Simulation summary

Crystal, Space group, Functional, Result
orthorhombic AgF5Tl, "Immm, orthorhombic", r2SCAN shifted to the HSE06 gap, calculated onset above band gap 0.46 eV; onset of direct absorption at 10 per μm 2.76 eV; direct absorption at 589 nm 0.00 per μm; efficiency of an ideal solar cell 0.5 μm thick by direct absorption 6.8 %
orthorhombic Co6NbSc5, "Immm, orthorhombic", r²SCAN, mean Bader basin volume (Sc) 10.6 Å³; mean Bader basin volume (Nb) 15.2 Å³; mean Bader basin volume (Co) 19.2 Å³